First-principles data

When the (100) surface of BaAuSn in Imm2 (9.9 Å film) is calculated with DFT (r2SCAN), the electronic density of states near the Fermi level (within about 0.2 eV) is 0.331 states/eV per atom. We ran DFT (r2SCAN) on the MnFeNiGa(110) surface in F4̄3m, No. 216 (8.0 Å thick film) and found that its electronic density of states near the Fermi level (within about 0.2 eV) is 0.575 states/eV per atom, its spin polarisation in the vicinity of the Fermi level is -9.75 % and its largest on-site spin moment is 3.737 μB. When the Sc₄Pt₂AuAg(112̄0) surface in R3̄m, No. 166 (7.0 Å thick film) is calculated with r2SCAN+SOC, the electronic density of states near the Fermi level (within about 0.2 eV) is 0.609 states/eV per atom. We ran hybrid DFT (HSE06) on the (11-20) surface of BaSrZnAl in R3m (6.7 Å film) and found that its electronic density of states near the Fermi level (within about 0.2 eV) is 0.939 states/eV per atom. When the HfNi₂As₂(112̄0) surface in P3̄m1, No. 164 (7.9 Å thick film) is calculated with hybrid DFT (HSE06), the electronic density of states near the Fermi level (within about 0.2 eV) is 0.341 states/eV per atom. We ran DFT (LDA) on the InGa₄Al(110) surface in C2/m, No. 12 (11.8 Å thick film) (remark: doubtful) and found that its electronic density of states near the Fermi level (within about 0.2 eV) is 0.374 states/eV per atom. We ran DFT-PBEsol on the PtPd₅(100) surface in C2/m, No. 12 (4.5 Å thick film) and found that its electronic density of states near the Fermi level (within about 0.2 eV) is 2.197 states/eV per atom. When the (001) surface of FeAlGe in P4/nmm (21.9 Å film) is calculated with AM05, the electronic density of states near the Fermi level (within about 0.2 eV) is 0.576 states/eV per atom.